Calculated properties

r²SCAN gives YCsSe2 (P63/mmc) a D_calc of 4.85 g/cm3, a formation energy ΔEcp relative to the most competing phases of -80 meV/atom and a cohesive energy per atom of 4.50 eV per atom.
r²SCAN gives Be2ZnN2 (R-3m) a D_calc of 4.17 g/cm3, a formation energy ΔEcp relative to the most competing phases of 112 meV/atom and a cohesive energy per atom of 4.44 eV per atom.
r²SCAN predicts that Rh7La8 (P-3m1) has a D_calc of 7.67 g/cm3, a formation energy ΔEcp relative to the most competing phases of 3 meV/atom, a cohesive energy per atom of 5.41 eV per atom and a DOS at the Fermi level of 0.42 per eV per atom.
r²SCAN gives B3 CaTe a D_calc of 3.14 g/cm3 and a cohesive energy per atom of 3.82 eV per atom. When CaTe (B1, Fm-3m) is measured, the density is 4.33 g/cm³. When CaTe (Fm-3m) is measured, the cohesive energy is 662 kJ/mol (heats of formation).